## trigonal ordered Sn₀.₅Ge₁.₅C (P3m1, no. 156), pressurized to 5 GPa
HISS results
density of states within about 0.2 eV of the Fermi level: 0.078 states/eV per atom

## trigonal Ga₂Pt₂Rh (P-3m1, no. 164)
vdW-DF3-opt1 results
density of states within about 0.2 eV of the Fermi level: 0.218 states/eV per atom